Computed values

hexagonal La2O3 in P-3m1, N on O's site next to Zr on La's site, charge +3, spin 1/2, on the O site with 4 La at a mean 2.39 Å, about C1 symmetry, nucleus: La with 6 O at 2.33 to 2.74 Å and 1 N at 2.57 Å, 2.57 Å from the atom with the most spin | DD-PBE0 on HSE06 geometries | spin-up minus spin-down electron count in the atom's Voronoi cell -0.003 electrons
wurtzite GaN in P63mc, Sc on Ga's site next to Si on Ga's site, charge +1, C1 symmetry, local vibrational mode: the 3rd highest of 7, mainly a stretch of N-Si | r2SCAN meta-GGA (remark: may lie within the host's longitudinal optical band) | ²⁸Si→³⁰Si isotope shift of the harmonic frequency for the defect's Si atom -3.7 cm^-1 | Δω_harm (¹⁴N → ¹⁵N at an N site 1.78 Å from the defect Si) -14.1 cm^-1
α-cristobalite SiO2(101) with 2.4 OSiMe3 and 2.4 OH per nm², band of the Si-O stretch of OH bonded to Si (one mode per cell) at the reacting site after the step O-H* + HfCl4 → O-HfCl3* + HCl, 1.6 nm² cell | DFT (PBEsol) (remark: one of several forms of this termination; the product may have lower forms) | mean bond distance of the stretching bonds 1.626 angstrom
O vacancy with added 2 F near the interface of HfO2/SiO2 on Si(001), 0.1 Å into the amorphous SiO2 from interface 1, the upper (001) face of Si against SiO2 | HISS (remark: one site in one model; shallow levels aren't counted) | Fermi-level-independent charge state within the band gap of Si 0.00 e